Calculations on a (211)-oriented surface of tungsten hemiboride (W2B) (I4/mcm, #140) with PBE yield an E_vac − EF of 4.78 eV.
Calculations on CrIr(100) surface (Pmma, #51) (non-spin-polarized) with PBE yield an E_vac − EF of 4.91 eV.
With r2SCAN, we obtain for the (310) surface of Ag11Sb (Cmcm) an E_vac − EF of 4.45 eV.
Calculations on a (011)-oriented surface of vanadium monoarsenide (VAs) (Cmcm, #63) with r2SCAN yield an E_vac − EF of 4.58 eV.